DFT results

compound	theory	remark	calculated Tauc-plot optical bandgap [eV]	refractive index n at λ = 633 nm
a-Si0.41B0.23Ca0.19Al0.17O1.61	r2SCAN with HSE06's shift	a learned potential made the glass	6.802	1.541
amorphous Al66Hf28Si6 oxynitride with 18% N	r2SCAN with HSE06's shift	a learned potential made the glass	4.723	1.903
a-Hf0.5Lu0.3La0.12Si0.08O1.79	r2SCAN with HSE06's shift	a learned potential made the glass	5.671	2.003
amorphous Hf67Al25Zr8 oxynitride with 48% N	r2SCAN with HSE06's shift	a learned potential made the glass	3.360	2.357